Simulation summary

## hydroxylated (0001) surface of α-Al₂O₃ at a bridging OH coverage of 15.3 nm⁻², band of the bend of CH bonded to two C and Hf (the 5th highest in wavenumber of 8 such; 2 modes per cell) at the reacting site after the step O-H* + Hf(MeCp)2Me(OMe) → O-Hf(MeCp)2(OMe)* + CH4, 1.4 nm² per periodic cell
r2SCAN+rVV10 results
remark: the product may have lower forms
share of the named motion in the band: 69 %

## BN (space group F-43m, No. 216), pure shear stress on the (111) plane in the [-1-12] direction
r2SCAN meta-GGA results
strain energy (at 1.4% shear strain): 1.3 meV/atom
strain energy (at 3.5% shear strain): 8.3 meV/atom
strain energy (at 7% shear strain): 33.9 meV/atom
strain energy (at 10.5% shear strain): 77.8 meV/atom
strain energy (at 14% shear strain): 140.2 meV/atom
strain energy (at 17.5% shear strain): 221.4 meV/atom

## inward hopping of N at the Si termination of TaSi₂(10-12), starting at the energetically preferred surface site and ending at the preferred site in the first 2.15 Å below the surface, 1.0 N atoms/nm²
rev-vdW-DF2 results
remark: not checked against measurements
overall barrier (without zero-point energy): 2.20 eV
zero-point correction to the barrier: -0.03 eV
rate prefactor (300 °C): 8.4e+12 s⁻¹

## bare RuAl(110), Ti atom (bonded to 4 Cl, and to Ru of the surface) of intact adsorbed TiCl4, coverage 1.00 per nm²
RPBE ΔSCF on r2SCAN+rVV10 geometries results
remark: its lab check passed, but had no case like this; partly dissociated, with a bond stretched by over 18%; its calibration, in a metal, may not carry over; at best metastable, as a reacted form is lower; less sure for a transition metal in a compound
core-level Ti 2p3/2 binding energy (from the Fermi level, calibrated to one measured line): 454.67 eV

## an isolated pair of neutral Mn and Sn atoms, lowest electronic state found, head-on collision, by centre-of-mass energy
scalar-relativistic LDA results
remark: not checked against measurements
distance of closest approach (at 1 eV): 1.865 Å
distance of closest approach (at 3 eV): 1.777 Å
distance of closest approach (at 10 eV): 1.598 Å
distance of closest approach (at 30 eV): 1.374 Å
distance of closest approach (at 100 eV): 1.102 Å
distance of closest approach (at 300 eV): 0.846 Å

## a single Ag adatom on 4H-SiC(0001), with one H on each top Si atom, unreacted with the surface
rev-vdW-DF2 results
remark: the same calculation in r2SCAN+rVV10 missed its lab check
binding energy against the free atom (positive if bound): 0.25 eV

## Si–N bond-breaking reaction between HF and Si(NH₂)(OH)₂-NH₂ (silicon nitride in the cluster approximation) under aqueous conditions, explicit solvation by 3 further H2O, 1 mol dm⁻³ etchant, associative mechanism as an alternative to the lowest route found
PBE0-D3(BJ)/SMD//B3LYP-D4 results
remark: this method missed its lab check; ωB97M-V's Si-N barriers are far below those from measured etch rates
Gibbs energy barrier at 25 °C (largest rise from the reactants or any minimum reached first): 37.6 kJ/mol

## gaseous CHCCHCHCHO
PBE0-D3(BJ) results
shortest C-H distance: 1.060 Å
longest C-H distance: 1.11 Å
shortest C-C distance: 1.200 Å
longest C-C distance: 1.46 Å
C-O distance: 1.21 Å

## gas-phase ion-pair formation e⁻ + Hmmp → CH3OCH2C(CH3)2⁺ + OH⁻ + e⁻, parent molecule: 1-methoxy-2-methyl-2-propanol
PBE0-D3(BJ)//ωB97X-D3(BJ) results
remark: not checked against measurements
thermochemical threshold energy at 0 K: 8.96 eV

## one Ag atom on free-standing pristine graphene, at 6% biaxial tension
r2SCAN+rVV10 results
remark: not checked against measurements
barrier to pass through the sheet from where it lands: 8.26 eV

## ZrO₂ (Pca2₁), (001) film, -2% biaxial strain, single domain, axis 1 = long axis, axis 3 ∥ P (fluorite reference)
DFT-LDA results
remark: not checked against measurements
piezoelectric constant e33: -1.19 C/m²
piezoelectric constant e31: -0.64 C/m²
piezoelectric constant e32: -1.85 C/m²
piezoelectric constant e15: -0.02 C/m²
piezoelectric constant e24: 0.90 C/m²

## subsurface interstitial N under the stepped Ir(211) surface, 1.4 N atoms/nm², most stable site up to 2.15 Å deep
BEEF-vdW on rescaled rev-vdW-DF2 geometries results
remark: the same calculation in rev-vdW-DF2 missed its lab check on pure metals
absorption energy (N taken from gaseous NH3 minus 3/2 H2, negative if exothermic): 2.53 eV
energy relative to N on the surface: 2.19 eV

## the gas-phase dissociative ionization e⁻ + 4-MeC6H4NH2 → C7H7⁺ (SMILES Cc1cc[c]cc1) + NH2 + 2 e⁻, parent molecule: 4-methylaniline
ωB97M-V//ωB97X-D3(BJ) results
thermochemical threshold energy at 0 K: 12.44 eV

## the gas-phase dissociative electron attachment e⁻ + butyrolactone → C4H5O2 (SMILES O=C1[CH]CCO1) + H⁻, parent molecule: γ-butyrolactone
PBE0-D3(BJ)//ωB97X-D3(BJ) results
remark: not checked against measurements
thermochemical threshold energy at 0 K: 3.26 eV

## amorphous SiO2 with 4.1 F per nm², etch step (*O)2SiF2 + COF2(g) → (*O)SiF3 + *OCOF (COF2 breaking the Si-O back bond), at the Si that starts bonded to F at 1.56, F at 1.58, O at 1.60 and O at 1.61 Å, whose 1.61 Å bond breaks, 1.45 nm² cell
HSE06-D3(BJ)//r2SCAN+rVV10 with a ωB97M-V cluster correction results
remark: not checked against measurements; one patch of a glass that a learned potential made; one site of one small amorphous model; the surface is metastable, as it has a lower form
adsorption energy before reaction (negative if bound): -0.30 eV
reaction energy (from the separated reactants to the product): -0.12 eV

## β-ZrF₄ (100) facet, ligand transfer F* + AlCl(CH3)2 → Cl* + AlF(CH3)2, which hands Cl to a top Zr atom (originally bonded to 6 F), 1.54 nm² slab cell
RPBE//r2SCAN+rVV10 results
remark: r2SCAN+rVV10 missed its lab check on barriers; a higher saddle may lie on the way; a lower path may exist
activation barrier (from the adsorbed state): 0.20 eV
transition-state energy (relative to the separated reactants): -0.05 eV
reverse barrier (from the adsorbed products): 0.18 eV
overall barrier (largest rise from any state to a later one, desorption included): 0.43 eV

## substitutional fluorine impurity (F_O) in an amorphous oxide of In and Zn in the atomic ratio 1:3, n-type limit (EF at the CBM), ½F₂ and ½O₂ reservoirs, O site with pre-defect bonds to Zn of 1.96, 1.96, 2.00 and 2.05 Å
HSE06 (relaxed in HSE06) results
remark: a learned potential made the glass; not checked against measurements; one site in one model
formation energy (charge +1): -0.93 eV

## the gas-phase dissociative electron attachment e⁻ + RhCl(OH) → RhCl⁻ + OH
PBE0-D3(BJ)//ωB97X-D3(BJ) results
remark: not checked against measurements
thermochemical threshold energy at 0 K: 1.48 eV

## single Mn atom on suspended single-layer 1T-SnS₂ with one V_S in the top face
r2SCAN+rVV10 results
remark: this method missed its lab check; a lower state that displaces an atom of the sheet isn't counted
binding energy (at its deepest site, against the free atom, positive if bound): 4.31 eV
energy relative to bulk Mn (at its deepest site): -0.85 eV
energy relative to an adatom on the pristine sheet (at its deepest site): -1.03 eV

## C_Ti defect 4.0 Å beneath the Al-terminated (110) surface of Al₃Ti, off-site relaxation of C
rev-vdW-DF2 results
remark: this method missed its lab check on pure metals
substitution energy (C taken from gaseous CH4 minus 2 H2, Ti returned to solid Ti): 4.12 eV

## one Mo atom on free-standing monolayer GaS with one S vacancy in the upper face
rev-vdW-DF2 on r2SCAN+rVV10 geometries results
remark: not checked against measurements; a trap on the path costs more to leave; from below, a trap on the path costs more to leave; assumes that the spin changes freely
barrier to pass through the sheet from where it lands (from above): 2.04 eV
barrier to pass through the sheet from where it lands (from below): 0.35 eV

## polar orthorhombic (Pca21) ZrO2 with Y on 6.25% of the cation sites and Nb on 6.25% of the cation sites, (001) film at -2% biaxial strain, one quasi-random Zr28Y2Nb2O64 cell, uniform polarization reversal through the tetragonal structure
HSE06 on r2SCAN+rVV10 geometries results
remark: not checked against measurements
switching barrier: 32.1 meV per formula unit

## gaseous ZrCpMe, name: (cyclopentadienyl)(methyl)zirconium
ωB97M-V//ωB97X-D3(BJ) results
remark: the singlet is spin-contaminated, so the true gap is probably about twice this
electronic energy of the singlet relative to the triplet: 0.10 eV

## clean Si-Co-Si trilayer-terminated CoSi₂(111), C atom (in C4H10AlO; bonded to H, O and 2 C) of reacted AlMe2(OiPr) (split into C4H10AlO (on Co and Si) and CH3 (on Si)), θ = 0.91 nm⁻²
RPBE ΔSCF on r2SCAN+rVV10 geometries results
remark: its lab check passed, but had no case like this; other products may be lower
core-level C 1s binding energy (from the Fermi level, calibrated to one measured line): 286.42 eV